First-principles data

B₄PAsSb₂ (Pmm2, #25) by HLE17 -> direction-averaged hole mass m_h (harmonic mean) 0.256 m_0